a single Ag adatom on bare Si(100), with buckled dimers (p(2×2)) by transition-state theory on PBEsol with r2SCAN+rVV10's prefactor (remark: the same calculation in r2SCAN+rVV10 missed its lab check on barriers; the search for paths was incomplete) → rate per path of hopping in the second easiest direction (25 °C) 520 s⁻¹, rate per path of hopping in the second easiest direction (100 °C) 51000 s⁻¹, rate per path of hopping in the second easiest direction (250 °C) 9.5e+06 s⁻¹, rate per path of hopping in the second easiest direction (400 °C) 1.7e+08 s⁻¹
Hf adatom on bare NiAl(110) by transition-state theory on RPBE with r2SCAN+rVV10's prefactor (remark: the same calculation in r2SCAN+rVV10 missed its lab check on barriers) → rate per path of hopping in the second easiest direction (25 °C) 0.29 s⁻¹, rate per path of hopping in the second easiest direction (100 °C) 110 s⁻¹, rate per path of hopping in the second easiest direction (250 °C) 100000 s⁻¹, rate per path of hopping in the second easiest direction (400 °C) 4.5e+06 s⁻¹
isolated Si adatom on Mo(211) by transition-state theory on PBEsol with r2SCAN+rVV10's prefactor (remark: the same calculation in r2SCAN+rVV10 missed its lab check on barriers) → rate per path of hopping in the second easiest direction (25 °C) 1.6e-21 s⁻¹, rate per path of hopping in the second easiest direction (100 °C) 8.4e-15 s⁻¹, rate per path of hopping in the second easiest direction (250 °C) 3.9e-07 s⁻¹, rate per path of hopping in the second easiest direction (400 °C) 0.0070 s⁻¹
isolated Zn adatom on Rh(110) by transition-state theory on RPBE with PBEsol's prefactor (remark: the same calculation in r2SCAN+rVV10 missed its lab check on barriers) → rate per path of hopping in the second easiest direction (25 °C) 0.013 s⁻¹, rate per path of hopping in the second easiest direction (100 °C) 11 s⁻¹, rate per path of hopping in the second easiest direction (250 °C) 22000 s⁻¹, rate per path of hopping in the second easiest direction (400 °C) 1.5e+06 s⁻¹
Ag adatom on bare InP(110) by transition-state theory on HSE06//r2SCAN+rVV10 with r2SCAN+rVV10's prefactor (remark: the same calculation in r2SCAN+rVV10 missed its lab check on barriers) → rate per path of hopping in the second easiest direction (25 °C) 1.0 s⁻¹, rate per path of hopping in the second easiest direction (100 °C) 280 s⁻¹, rate per path of hopping in the second easiest direction (250 °C) 170000 s⁻¹, rate per path of hopping in the second easiest direction (400 °C) 5.8e+06 s⁻¹